Q: What does PBEsol + Landauer transport give for the F-doped (11-22)[1-100] symmetric tilt grain boundary in hcp Ru (solute in place of Ru, solute density per area 4.23 nm⁻²) (remark: the same calculation in r2SCAN missed its lab check on pure metals' clean boundaries; may not be converged)?
A: The excess specific resistance relative to the clean boundary is 0.29 fΩ m², the Sharvin-corrected specific resistance is 0.684 fΩ m², the mean electron reflection probability is 53.3 % and the areal Landauer conductance is 0.7792 ×10¹⁵ S/m².

Task: estimate the HSE06 on r2SCAN geometries result for MgZnO2:Nb (space group Pmc2₁) with Nb substituting 6.25% of Mg, [Nb_Mg] = 1.3×10²¹ cm⁻³ (ordered alloy, periodically repeated neutral dopants, lattice constants fixed at the undoped r2SCAN values, no SOC) (remark: this method missed its lab check).
Answer: rigid-band optical effective mass of the undoped host along the a axis at the same electron density 0.480 m_0, conductivity effective mass along b for the undoped host with rigid bands filled to the same electron concentration 0.496 m_0 and m_opt,∥c (undoped host, RBA, matched electron concentration) 0.488 m_0

Task: estimate the LDA result for Y/Ta co-substituted Pca2₁ Hf0.5Zr0.5O2 (Y on 6.25% of cation sites, Ta on 6.25% of cation sites) ((001) film, 0% biaxial strain, Hf14Zr14Y2Ta2O64 SQS cell, homogeneous polarization switching with polar and spacer layers interchanged) (remark: not checked against measurements).
Answer: barrier height for polarization switching 49.6 meV per formula unit, energy offset of the reversed-polarization state from the starting state, without dopant migration -2.3 meV per formula unit and spontaneous polarization Ps (half the switched charge along c) 55.9 μC/cm²

Task: estimate the DD-r2SCAN result for Hf on In's site next to interstitial F in InGaZnO4 in P2/m (with its cations ordered, on the In site with 6 O neighbours at a mean 2.19 Å, net spin 1 μB at charge +1 and 0 μB at charge 0, in a metastable form at charge +1) (remark: one vibration describes it poorly; such barriers missed their lab check, and real ones can be far lower).
Answer: classical thermal barrier for electron capture from the 1D configuration-coordinate model, starting charge state +1 0.19 eV

Task: estimate the transition-state theory on rev-vdW-DF2//r2SCAN+rVV10 result for the reaction O-H* + SiHMe3 → O-SiMe3* + H2 (first ligand exchange) on hydroxylated α-Al2O3(0001) (15.3 bridging OH nm⁻²) (1.37 nm² supercell) (remark: r2SCAN+rVV10 missed its lab check on barriers).
Answer: log10 of the first-order rate constant in s⁻¹ for barrier crossing from the adsorbed state at 100 °C -7.3, log10 of the first-order rate constant in s⁻¹ for barrier crossing from the adsorbed state at 200 °C -3.0, log10 of the first-order rate constant in s⁻¹ for barrier crossing from the adsorbed state at 300 °C -0.2 and log10 of the first-order rate constant in s⁻¹ for barrier crossing from the adsorbed state at 400 °C 1.7

Q: What does B3LYP-D4/C-PCM with no outer waters give for [Hf(C9H6NO)(OH)5]2- in aqueous media (pentagonal bipyramidal, singlet, ligand bound by 1 phenolic O and 1 ring N; ligand, in any protonation state: 8-hydroxyquinolinate)?
A: The bond length r(O-H) at the H bearing the most positive charge is 0.967 Å, the zero-point vibrational energy (ZPVE) is 504.0 kJ/mol and the co-ordination number of the hafnium centre is 7.

Q: What does RPBE give for the Ag_4 cluster on Mo(110) with a 1/2 ML (2×1) O overlayer in threefold hollows (lowest total energy among the structures sampled, no cluster-surface reaction) (remark: the same calculation in r2SCAN+rVV10 missed its lab check; a larger cell may hold a lower, longer shape)?
A: The −E_form per atom of the adsorbed cluster, relative to isolated adatoms (positive = stable) is 0.08 eV, the E_detach (one atom to an isolated adatom) is -0.05 eV, the E_form per atom (vs. bulk metal) is 0.44 eV and the average binding energy per atom of the supported cluster, free-atom reference (positive = bound) is 1.58 eV.

Task: estimate the HSE06-D3(BJ) on r2SCAN+rVV10 geometries result for an antiparallel bilayer of H-WTe2 on PtS2 in AbC CbC stacking (bottom-up stacking notation, uppercase anions, strained into a commensurate 1×1 cell) (remark: not checked against measurements).
Answer: electrostatic potential difference (vacuum above minus vacuum below) 64.1 mV

Task: estimate the r2SCAN+rVV10 result for a single-atom Ti adsorbate on free-standing monolayer 2H-MoS2 at −2% biaxial strain.
Answer: stable charge state at midgap Fermi level 1 e

Q: What does HSE06 on r2SCAN geometries give for O interstitial at the As-core Lomer dislocation in gallium(III) arsenide in F-43m (Burgers vector 1/2⟨110⟩, line along ⟨110⟩, glide plane (001), core structure: 5/7 ring, one defect per 16.0 Å of line) (remark: the same calculation in r2SCAN missed its lab check in Si; may be much too strong, as the cell's other dislocations add to the shear; the crystal between the cell's cores is strongly sheared)?
A: The defect–dislocation binding energy for q = 0, positive for attraction is 1.39 eV.

Task: estimate the r2SCAN + T-matrix and Boltzmann transport result for a B dopant on an O site in zinc(II) oxide (1E20 defects/cm3 of charge +3, B shifted off its lattice site (interstitial-like, adjacent vacancy), phonon scattering by carriers not included) (remark: this method missed its lab check on dopants that give free carriers).
Answer: mode-averaged phonon scattering rate at 1.5 THz due solely to defect-induced mass disorder 0.0049 ns⁻¹, mode-averaged phonon scattering rate at 2 THz due solely to defect-induced mass disorder 0.015 ns⁻¹, mode-averaged phonon scattering rate at 3 THz due solely to defect-induced mass disorder 0.12 ns⁻¹ and mode-averaged phonon scattering rate at 4 THz due solely to defect-induced mass disorder 0.11 ns⁻¹

Task: estimate the RPBE on rescaled r2SCAN geometries result for Cl trapped at a vacancy of Ni in Ni2Si in Pnma (the lowest of the inequivalent Ni sites, Cl next to 8 Ni, one Si atom moved from its own site to a site of Ni, including the vacancy's formation, Cl taken from Cl2 gas, removed Ni referred to the pure element) (remark: not checked against measurements).
Answer: solution energy without ZPE correction 5.00 eV and solution energy including r2SCAN zero-point energy 5.02 eV

Task: estimate the ωB97M-V/SMD//B3LYP-D4 result for oxidative attack by H2O2 on the Si–H bond of SiH2(OH)-H in water (3 additional explicit water molecules, 1 M etchant, stepwise oxidation) (remark: this method missed its lab check; in ωB97M-V/SMD it lies below a neighboring minimum, so is no barrier from that side).
Answer: Gibbs activation energy ΔG‡ of TS1 measured from the separate reactants (2 H transfers with formation of the Si-O bond, 25 °C) 76.1 kJ/mol

Q: What does DD-r2SCAN give for a Pd dopant on a Zr site in monoclinic zirconium oxide (M_tot = 1 μ_B at q = -3, M_tot = 0 μ_B at q = -4) (remark: it has rearranged away from the named sites; a lower electronic state was found; such values missed their lab check)?
A: The reorganisation energy λ for q = -3, starting at the q = -4 equilibrium geometry is 1.95 eV and the reorganisation energy λ for q = -4, starting at the q = -3 equilibrium geometry is 1.76 eV.

Q: What does RPBE//r2SCAN+rVV10 give for the reaction SiH2Cl2 → SiH2Cl* + Cl* (dissociative adsorption) on bare anatase TiO2(101) (1.16 nm² cell) (remark: r2SCAN+rVV10 missed its lab check on barriers; other bonds change too)?
A: The E(TS) − E(adsorbed reactants) is 0.23 eV, the ΔETS (vs. separated reactants) is 0.52 eV, the reverse activation barrier from an intermediate is 0.61 eV and the largest energy rise from any state to any later state along the reaction coordinate is 0.52 eV.

Q: What does r2SCAN-D4//ωB97X-D3(BJ) give for the gas-phase ion-pair formation e⁻ + AlMe2(NC4H8) → AlMe(NC4H8)⁺ + CH3⁻ + e⁻ (ligand: pyrrolidino) (remark: not checked against measurements)?
A: The thermodynamic threshold energy at 0 K is 9.67 eV.